crystal & case & functional & remark & initial-state O 1s binding-energy shift (relative to its element's mean in the defect-free film) [eV] & initial-state O 1s binding-energy shift (relative to the same atom without the defect) [eV] \\
\hline
amorphous InGaZnO4 & O atom (bonded to 1 In and 2 Ga; 2.66 Å from the defect) at an O vacancy holding one H (charge +1; as H on metal; the missing O was bonded to 3 In and 1 Ga; nearest metals Ga at 1.9 Å, In at 2.2 Å, In at 2.4 Å, In at 2.6 Å and Ga at 3.6 Å) & r2SCAN & not checked against measurements; a learned potential made the glass; without the cell's charged background, about 0.2 eV higher per unit of positive charge; with the core hole its sign may differ & 0.39 & 0.10 \\